{"formula": "wurtzite AlN", "case": "nitrogen-site carbon complexed with aluminum-site magnesium, charge -1, spin 1/2, about C3v symmetry, nucleus: Al with 4 N at 1.90 to 1.93 Å, 2.82 Å from the atom with the most spin", "xc": "hybrid DFT (HSE06)", "aluminum-27 nuclear quadrupole coupling eQV_zz/h [MHz]": 4.02, "quadrupolar asymmetry parameter η_Q": 0.00, "Voronoi atomic spin population ρ [electrons]": 0.005, "net p-electron spin within the atom's projector augmented-wave sphere [electrons]": -0.002, "d contribution to the site's PAW-sphere spin magnetisation [electrons]": 0.001}
{"formula": "corundum (Al2O3)", "case": "aluminum-site technetium, charge 0, spin 1, about C1 symmetry, nucleus: Al with 6 O at 1.85 to 1.99 Å, 3.53 Å from the atom with the most spin", "xc": "DD-PBE0 on HSE06 geometries", "aluminum-27 nuclear quadrupole coupling eQV_zz/h [MHz]": -3.87, "Voronoi atomic spin population ρ [electrons]": 0.004}